First-principles data

1. hexagonal Nb4CuGaC2(11-20) surface (space group P-6m2), slab thickness = 7.8 Å: DFT (r2SCAN) (remark: doubtful: it includes the strain energy of another functional's geometry) surface energy 2.56 J/m2
2. ScHfRuCo (space group F-43m), (110) surface, 6.7 Å film: HISS+SOC (remark: doubtful: it includes the strain energy of another functional's geometry) surface energy 2.52 J/m2
3. hexagonal Yb5Si3(10-11) surface (space group P6_3/mcm), slab thickness = 11.9 Å: DFT (PBEsol) surface energy 1.00 J/m2
4. orthorhombic Ti2Pt3(010) surface (space group Cmcm), slab thickness = 4.7 Å: DFT (PBEsol) surface energy 1.74 J/m2
5. trigonal Nb2C (diniobium carbide) (space group P-3m1), (11-20) face, slab thickness = 7.8 Å: SevenNet-0 (machine-learned potential) surface energy 2.79 J/m2
6. tetragonal Sc2NbZn(110) surface (space group P4/mmm), slab thickness = 4.3 Å: N12 surface energy 1.36 J/m2
7. orthorhombic Hf3Ti2C2N3(010) surface (space group Imm2), slab thickness = 6.7 Å: DFT-LDA (remark: doubtful: it includes the strain energy of another functional's geometry) surface energy 1.99 J/m2
8. orthorhombic MoNi3(001) surface (space group Pmmn), slab thickness = 8.8 Å: EAM (force field) surface energy 2.21 J/m2
9. tetragonal RhAu2Zn3(110) surface (space group P4/mmm), slab thickness = 8.6 Å: PET-OMat-S (machine-learned potential) surface energy 0.99 J/m2
10. Al2B2N3As (space group Cm), (010) surface, 6.6 Å film: optB88-vdW (remark: doubtful: it includes the strain energy of another functional's geometry) surface energy 1.08 J/m2
11. tetragonal Zr2FePd(110) surface (space group P4/mmm), slab thickness = 9.0 Å: DFT (PBEsol) surface energy 1.67 J/m2
12. rhombohedral KBiTe2(11-20) surface (space group R-3m), slab thickness = 4.5 Å: MACE-MPA-0 (machine-learned potential) surface energy 0.21 J/m2